Formula; Space group; Case; Functional; Remark; Result
Pd3NiSe4; P42/m; antimony-for-palladium substitution (SbPd) (site 1 of 2), on 1 of 12 sublattice sites; HSE06 hybrid DFT; -; DOS within ~0.4 eV of EF 0.167 states/eV per atom
WC-type ZrTe; -; -; v2-sregTM; -; DOS within ~0.4 eV of EF 0.268 states/eV per atom
tetragonal CeNbO4; -; -; PBEsol+SOC; -; "DOS within ~0.4 eV of EF 1.274 states/eV per atom; maximum local spin moment 0.786 μB; highest atom-resolved orbital moment mL in absolute value 0.912 μB"
Ni2GaGeO6; R3; neutral vacant gallium site (VGa), 40-site supercell; rev-vdW-DF2; -; "DOS within ~0.4 eV of EF 0.293 states/eV per atom; spin polarisation of the electronic states near the Fermi level 7.35 %; net spin magnetisation per cell 8.901 μB; maximum local spin moment 1.260 μB"
Ti3Te; Pm-3n; neutral vacant tellurium site (VTe), 32-site supercell; r2SCAN meta-GGA; -; DOS within ~0.4 eV of EF 1.308 states/eV per atom
Co3Pd2CuSe8; R3m; platinum-for-palladium substitution (PtPd) (4-fold site), on 1 of 4 sublattice sites; r2SCAN+SOC; -; DOS within ~0.4 eV of EF 0.413 states/eV per atom
Hf5Te4; I4/m; platinum-for-hafnium substitution (PtHf) (12-fold site), 10% Pt substitution; r2SCAN meta-GGA; -; DOS within ~0.4 eV of EF 0.539 states/eV per atom
Mo5Si3; C2/c; Li substituting for Si (next to 8 Mo and 2 Si), 1 in 12; DFT (PBEsol); -; DOS within ~0.4 eV of EF 0.615 states/eV per atom
Ca2Ag7Al3; P2/m; -; DFT-LDA; -; DOS within ~0.4 eV of EF 0.407 states/eV per atom
ScHfIrRh; F-43m; -; r2SCAN+rVV10; -; DOS within ~0.4 eV of EF 0.593 states/eV per atom
Pt2In3; P-3m1; -; mBEEF; -; DOS within ~0.4 eV of EF 0.232 states/eV per atom
CaYNi2As2; P63/mmc; -; r2SCAN meta-GGA; -; DOS within ~0.4 eV of EF 0.502 states/eV per atom
Zr2AuAg; I4/mmm; indium-for-gold substitution (InAu), on 1 of 8 sublattice sites; DFT-LDA; -; DOS within ~0.4 eV of EF 0.964 states/eV per atom
Ti6CuAl5; Cmmm; neutral titanium-on-aluminum antisite defect (TiAl) (site 2 of 3), 36-site supercell; r2SCAN meta-GGA; -; DOS within ~0.4 eV of EF 0.901 states/eV per atom
Ga6N5As; Cm; neutral Ga vacancy (site 5 of 6), 24-atom cell; r2SCAN meta-GGA; doubtful: a label or description may not fit the structure that was computed; DOS within ~0.4 eV of EF 0.118 states/eV per atom
La3IrIn3Sn2; P-62m; yttrium-for-lanthanum substitution (YLa), 11.1% Y substitution; r2SCAN meta-GGA; -; DOS within ~0.4 eV of EF 0.358 states/eV per atom
TaWS4; Pmmn; niobium-for-tantalum substitution (NbTa), on 1 of 4 sublattice sites; HSE06+D3(BJ); -; DOS within ~0.4 eV of EF 0.293 states/eV per atom
CuNi3O4; Fmmm; -; DFT (PBEsol); -; "DOS within ~0.4 eV of EF 0.502 states/eV per atom; excess enthalpy over a mechanical mixture of P42/mmc CuO and P42/mmc NiO 0.779 meV atom⁻¹"
Au5AgGa2; I4/mcm; -; r2SCAN+D3(BJ)-ATM; -; DOS within ~0.4 eV of EF 0.238 states/eV per atom
Ti2NbTa2C5; R-3m; neutral vacant tantalum site (VTa), 40-site supercell; HISS; -; DOS within ~0.4 eV of EF 0.185 states/eV per atom
Sr2Pd4GeAs3; C222; barium-for-strontium substitution (BaSr), on 1 of 6 sublattice sites; DFT (PBEsol); -; DOS within ~0.4 eV of EF 0.519 states/eV per atom
Mo8Co5Ir3; Fmm2; -; DFT (PBEsol); -; "DOS within ~0.4 eV of EF 0.897 states/eV per atom; excess enthalpy over a mechanical mixture of Pmma MoIr and Pmma MoCo 15.02 meV atom⁻¹"
Fe2Pt2PdNi3; P4mm; Li substituting for Ni (next to 4 Fe, 6 Ni and 2 Pd), 1 in 12; r2SCAN+rVV10; -; "DOS within ~0.4 eV of EF 0.628 states/eV per atom; spin polarisation of the electronic states near the Fermi level -50.62 %; net spin magnetisation per cell 38.72 μB; maximum local spin moment 3.450 μB"
Nb2CuC MAX phase; -; manganese-for-niobium substitution (MnNb), on 1 of 16 sublattice sites; r2SCAN+SOC; -; DOS within ~0.4 eV of EF 0.601 states/eV per atom